formula, symmetry, functional, density ρ [g cm⁻³], energy above the convex hull of competing phases [meV/atom], atomization energy per atom [eV atom⁻¹]
AsTeO4Br, No. 4, r²SCAN+rVV10, 4.92, 11, 3.70